Calculated properties

crystal & system & functional & remark & result \\
\hline
Ir(111) (clean surface) & Cl atom (in Cl2MoO; bonded to Mo, and to Ir of the surface) of the adsorbed product of the step MoO2Cl2 → MoOCl2* + O*, coverage 0.98 × 10¹⁴ cm⁻² & r2SCAN ΔSCF on r2SCAN+rVV10 geometries & not checked against measurements; the product may have lower forms & core-level Cl 2p3/2 binding-energy shift (relative to Cl bonded to Mo in gaseous MoO2Cl2, after adding the adsorbate-free surface's work function) -2.35 eV; initial-state part of the Cl 2p3/2 shift (relative to Cl bonded to Mo in gaseous MoO2Cl2, after adding the adsorbate-free surface's work function) 0.75 eV; final-state (screening) part of the Cl 2p3/2 shift (relative to Cl bonded to Mo in gaseous MoO2Cl2, after adding the adsorbate-free surface's work function) -3.10 eV \\
aluminium nitride & Y$_{Al}$-Ge$_{Al}$ pair, charge 0, spin 1/2, about C1 symmetry, nucleus: Al with 4 N at 1.83 to 1.91 Å, 3.19 Å from the atom with the most spin & DD-PBE0 on HSE06 geometries & this charge is never the stable one; the isotropic part lacks core polarization & isotropic ²⁷Al hyperfine coupling a 10.9 MHz; axial ²⁷Al hyperfine coupling b (A∥ = a + 2b) 1.37 MHz \\
reaction Ru(CH2CHCHCH2)(PhEt)* → Ru(CH2CHCHCH2)* + PhEt* on Ru(0001) precovered with 5.0 O per nm² & 1.59 nm² cell, PhEt: ethylbenzene & rev-vdW-DF2 & - & Ru-C distance in the transition state (breaking bond) 2.55 Å; magnitude of the transition state's imaginary frequency (rigid slab) 36 cm-1; net Bader charge on the adsorbate in the transition state -0.13 e; zero-point correction to the forward barrier 0.02 eV \\
gas-phase protolytic ligand exchange between HfI$_{4}$ and HN(CH$_{3}$)$_{2}$ forming Hf(N(CH$_{3}$)$_{2}$)I3 and HI & - & ωB97X-D3(BJ) & - & activation entropy at 298 K and 1 bar (from separated reactants, singlet path) -148.8 J/(mol K); zero-point contribution to the activation enthalpy (from separated reactants, singlet path) -13.2 kJ/mol \\
bare MgO(100) modified by 2:1 F-for-O replacement (11.4/nm²) & recoil ejection of Mg from the surface, single recoil event of 15.9 eV, Mg knocked outward at 0° to the surface normal, starting 0.45 Å below the highest atom, 5 Mg-F bonds to the substrate, 1.41 nm² supercell at 0 K & r2SCAN molecular dynamics & - & gain in potential energy (at 4.84 fs) 0.69 eV; gain in potential energy (at 9.85 fs) 2.25 eV; gain in potential energy (at 14.33 fs) 4.27 eV; gain in potential energy (at 20.39 fs) 6.89 eV; gain in potential energy (at 27.55 fs) 8.90 eV; gain in potential energy (at 34.56 fs) 9.97 eV \\
aqueous cleavage of the Ti-N bond of Ti(NH2)3-NHTi(NH2)3 (a cluster model of a nitrogen-rich nitride of Ti) by HF2⁻ & 1 M etchant, 3 more waters treated explicitly, bond from the metal to the incoming group forms first & r2SCAN-D4/SMD//B3LYP-D4 & this method missed its lab check; the change with temperature is unreliable; rough, as its top isn't a saddle; the metal has fewer neighbors than in many solids, so may react far more easily than its film; the metal may hold too few waters; ωB97M-V's barriers on metals are below measured ones; forms with a further bridge, which can be much lower, were left out & log10 of the Eyring rate per bond in s⁻¹ (80 °C, 1 mol/L of etchant) 7.3 \\
aqueous reaction with reactants CH$_{3}$C(O)OOH and Si(OH)$_{2}$(CH$_{3}$)(OSiH$_{3}$) and products CH$_{3}$COOH and Si(OH)$_{2}$(OCH$_{3}$)(OSiH$_{3}$) & undissociated solutes at 1 mol L⁻¹ in pure water, no explicit solvent molecules & LC-ωPBE-D3(BJ)/SMD//B3LYP-D4 & checked against only a few measurements & Gibbs energy of reaction at 25 °C -330.5 kJ/mol \\
amorphous In-Zn mixed oxide with a molar In-to-Zn ratio of 1:5 & O atom (neighbours Zn at 1.95 Å (which has 4 O), Zn at 1.96 Å (5 O), Zn at 1.99 Å (4 O), In at 2.15 Å (4 O); 3.33 Å from the defect) at an O vacancy holding one H (charge 0; as H on metal; the missing O was bonded to 2 In and 1 Zn; nearest metals Zn at 2.0 Å, In at 2.1 Å, In at 2.6 Å, Zn at 2.8 Å and Zn at 3.0 Å) & HSE06 on r2SCAN geometries & a learned potential made the glass; it may ionize in a larger cell; this form is never the stable one in HSE06 & net s spin on the atom (in its PAW sphere) 0.003 electrons; net p spin on the atom (in its PAW sphere) 0.035 electrons \\
the reaction Si2Cl6* → 2 SiCl3* on Si-terminated C54-TiSi2(111) precovered with 3.7 N(CH3)2 per nm² & 1.36 nm² cell & harmonic transition-state theory on r2SCAN+rVV10//rev-vdW-DF2 & the same calculation in rev-vdW-DF2 missed its lab check on clean surfaces' barriers; only an estimate, as no saddle converged; may be too fast, as any rise to the separated fragments isn't counted & log10 of the forward rate constant in s⁻¹ (200 °C) -11.0; log10 of the forward rate constant in s⁻¹ (300 °C) -6.5; log10 of the forward rate constant in s⁻¹ (400 °C) -3.3; log10 of the reaction probability per collision from the gas (300 °C, if the layer doesn't block it) -19.4 \\
H-terminated diamond(100)-(2×1), one H per dimer atom & etch step (*C)2(*CH)CH + CF3(g) → (*C)2(*CH)C• + CHF3(g) (CF3• taking H), supercell cross-section 1.01 nm² & HSE06-D3(BJ)//r2SCAN+rVV10 with a ωB97M-V cluster correction & not checked against measurements & adsorption energy before reaction (negative if bound) -0.13 eV; reaction energy (from the separated reactants to the separated products) -0.08 eV; reaction energy (from the separated reactants to the adsorbed products, before desorption) -0.33 eV; desorption energy of the gaseous product 0.25 eV \\
free-standing rock-salt (Fm-3m) ZnO(110) slab with 10 cation layers & 3 adsorbed H$_{2}$O per face in a 2×2 cell (51 Å²) & r2SCAN+rVV10 & not checked against measurements & mean bond length in cation layer 1 (counted from the surface, mean of both faces) 2.016 Å; mean bond length in cation layer 2 (counted from the surface, mean of both faces) 2.109 Å; mean bond length in cation layer 3 (counted from the surface, mean of both faces) 2.126 Å; mean bond length in cation layer 4 (counted from the surface, mean of both faces) 2.129 Å; mean bond length in cation layer 5 (counted from the surface, mean of both faces) 2.130 Å \\
cuprite (red copper oxide) & Cl$_{O}$, M$_{tot}$ = 1 μ_B at q = 0, M$_{tot}$ = 0 μ_B at q = -1, metastable state at q = -1 & DFT-HSE06 & it has rearranged away from the named sites; one charge is never the lowest (negative U); such values missed their lab check & emission width at 0 K (electron capture at charge 0) 0.16 eV; emission width at 0 K (hole capture at charge -1) 0.16 eV \\
Al$_{2}$O$_{3}$ on (0001)-oriented Al$_{0.25}$Ga$_{0.75}$N & Al atom (bonded to 3 N at 1.87 to 1.93 Å; 1.9 Å from the defect's centre; 3.5 Å into the Al0.25Ga0.75N from the interface at the Ga face (0001) of Al0.25Ga0.75N) at an N vacancy (charge 0; spin moment 1 μB; 4.0 Å into the Al0.25Ga0.75N from the interface at the Ga face (0001) of Al0.25Ga0.75N) in a stack & HSE06 ΔSCF & atoms' shifts narrowly missed their lab check; one small model of the interface; the glass has partly ordered; the mean of any spin-split line; includes a move of the unpaired electrons, which photoemission may not show; the frozen core made Al's shifts 12% off in test molecules & core-level Al 2p binding-energy shift (relative to the same atom without the defect) 0.03 eV \\
an O vacancy near the interface of SiO2 on the polar faces of 4H-SiC (model 3) & 5.3 Å into the amorphous SiO2 from interface 1, the Si face, (0001), of 4H-SiC against SiO2, at a site bonded to 2 Si & DFT-r2SCAN & one site in one model; a metastable level in HSE06; not converged with the cell's size; the same calculation in HSE06 missed its lab check & transition level above valence band of 4H-SiC (+2/+1) 1.64 eV \\
hydroxylated monoclinic HfO$_{2}$(-111), with 2.3 terminal OH and 2.3 bridging OH per nm² & reaction O-H* + O-Mg(C5H5)* → (O)2Mg* + CpH (later ligand exchange; following O-H* + MgCp2 → O-Mg(C5H5)* + CpH; the grafted Mg is bonded to two O and one OH of the surface), slab area 1.31 nm² per cell & r2SCAN+rVV10 & - & change in the cell's outward dipole (after the step, with any gaseous product gone, from the surface before the step) 0.58 e Å \\
the reaction Si(CH3)(CHCH2)* → SiCHCH2* + CH3* on Al/Cu-terminated η2-CuAl(001) (axes b < c < a) & - & RPBE//rev-vdW-DF2 & - & activation barrier from the adsorbed reactant 1.12 eV \\
isolated slab with 4 metal-atom layers built from bulk P42/nmc Hf$_{0.5}$Zr$_{0.5}$O$_{2}$ in the (001) orientation & orientation referred to a 3.6 Å × 3.6 Å × 5.2 Å cell, cation planes alternately Hf and Zr, 2 surface O per 26 Å² on each face replaced with 2 F apiece & HSE06 on r2SCAN+rVV10 geometries & not checked against measurements; the film left that phase as it relaxed, and what it became depends on the search; the bare film is only metastable & energy change from the bare film (per O replaced by 2 F, taking up HF and giving off H2O, negative if favorable) -2.132 eV \\
Si(110) surface with each outermost Si atom capped by one H atom & surface Si atom (bonded to 3 Si, and to Cl of the adsorbate; 2.1 Å below the adsorbate-free surface's top heavy atom) beside reacted ClF3 (split into Cl (on Si) and 3 × F (on Si)), coverage 0.80 × 10¹⁴ cm⁻² & r2SCAN ΔSCF on r2SCAN+rVV10 geometries & other products may be lower & core-level Si 2p3/2 binding energy (from the vacuum level of the adsorbate-free surface, calibrated to one measured line) 104.72 eV; core-level Si 2p3/2 binding-energy shift (relative to the substrate's own line) 0.83 eV; initial-state part of the Si 2p3/2 shift (relative to the substrate's own line) 0.63 eV; final-state (screening) part of the Si 2p3/2 shift (relative to the substrate's own line) 0.20 eV \\
O vacancy near the interface of monoclinic HfO$_{2}$ with its (001) face on amorphous SiO$_{2}$ & m-HfO$_{2}$ side of interface 2, defect-interface separation 0.8 Å & DFT-HSE06 & one site in one model; this method missed its lab check & transition level above valence band of monoclinic HfO2 (0/-1) 5.42 eV \\
gas-phase GaCl$_{2}$(hfac) → GaCl$_{2}$ + hfac & hfac: hexafluoroacetylacetonato & B2GP-PLYP-D3(BJ)//ωB97X-D3(BJ) & not checked against measurements & bond dissociation energy at 0 K 4.65 eV \\
Ga vacancy near the Al$_{2}$O$_{3}$/As-terminated In$_{0.5}$Ga$_{0.5}$As(001) interface & interface 1 (Al$_{2}$O$_{3}$ on the upper As-terminated (001) face of In$_{0.5}$Ga$_{0.5}$As), 5.4 Å into In$_{0.5}$Ga$_{0.5}$As, bonded to 4 As & DFT-HSE06 & one site in one model; the defect moves or rebonds away from this site & net spin moment (charge state 0) 1 μB; shortest distance across the vacancy, As-As (charge state 0) 2.50 Å; largest Hirshfeld spin of one atom, on As (charge state 0) 0.20 μB \\
gaseous RuH2(CO)4 & name: tetracarbonyldihydridoruthenium & binary-encounter-Bethe (BEB) theory on G0W0 levels//ωB97X-D3(BJ) & not checked against measurements & peak total electron-impact ionization cross section 18.1 Å²; electron energy at the peak of the ionization cross section 88 eV \\
saddle point for breaking the Zr-O bond of the Zr(OH)$_{3}$-OZr(OH)$_{3}$ cluster (ZrO$_{2}$ model) by the OH⁻ anion in water & 4 further explicit waters, etchant at 1 mol/L, hydrolysis; at this point: Zr-O breaks & ωB97M-V/SMD//B3LYP-D4 & - & Zr-O Wiberg bond order (bond to the leaving group) 0.06; intrinsic atomic orbital charge on the central Zr 1.74 e; intrinsic atomic orbital charge on the leaving O -0.86 e \\
bare Cu(111) & N atom (in C8H24N4Ta; bonded to 2 C and Ta; one of 4 alike) of the adsorbed product of the step Ta(NMe2)5 → Ta(NMe2)4* + NMe2*, coverage 1.14 per nm² & r2SCAN on r2SCAN+rVV10 geometries & the product may have lower forms & Bader charge of N (ground state) -1.29 e; range of the initial-state N 1s shifts over the like atoms (highest less lowest) 0.14 eV \\